ordered NbAs0.5P0.5 (space group Cc), under biaxial strain of -0.8% in the (001) plane / r²SCAN / distance from niobium to the furthest atom in its first coordination sphere 2.623 Å / relative change in the (001) interplanar spacing 0.686 %
C5 Nb3 W3 (space group Cm), under biaxial strain of -0.8% in the (001) plane / r²SCAN / distance from niobium to the furthest atom in its first coordination sphere 2.267 Å / relative change in the (001) interplanar spacing 0.632 %
fergusonite lanthanum niobate (space group C2/c), under biaxial strain of -0.5% in the (010) plane / PBEsol / distance from niobium to the furthest atom in its first coordination sphere 1.925 Å / relative change in the (010) interplanar spacing 0.467 %
TaNbN2 (space group Imm2) / PBE / distance from niobium to the furthest atom in its first coordination sphere 2.235 Å
Nb1 Si4 Ti2 Zr1 (space group Pmmm), +2.4% uniaxial strain parallel to [001] / PBEsol / distance from niobium to the furthest atom in its first coordination sphere 3.009 Å / strain averaged over the two transverse directions -0.986 %
NbWGeSi3 (space group Amm2) / PBEsol / distance from niobium to the furthest atom in its first coordination sphere 2.693 Å
Hf2ZrNbO8 (space group Pmm2) / PBE / distance from niobium to the furthest atom in its first coordination sphere 2.046 Å
Nb1 O4 Ru1 (space group Cmmm) / PBE / distance from niobium to the furthest atom in its first coordination sphere 2.017 Å
Mo1 Nb1 P3 Ta1 (space group Amm2), -1% uniaxial strain parallel to [100] / r²SCAN / distance from niobium to the furthest atom in its first coordination sphere 2.528 Å / strain averaged over the two transverse directions 0.370 %
Nb4AsP3 (space group C2), +3% uniaxial strain along [010] / PBEsol / distance from niobium to the furthest atom in its first coordination sphere 2.587 Å / strain averaged over the two transverse directions -0.777 %
Hf1 N4 Nb1 Ti2 (space group Pmm2), at 3 gigapascals / PBE / distance from niobium to the furthest atom in its first coordination sphere 2.267 Å / ΔV/V -1.071 %
HfTi2NbSi4 (space group Pmmm), +2.4% biaxial strain in the (001) plane / r²SCAN / distance from niobium to the furthest atom in its first coordination sphere 2.968 Å / relative change in the (001) interplanar spacing -2.233 %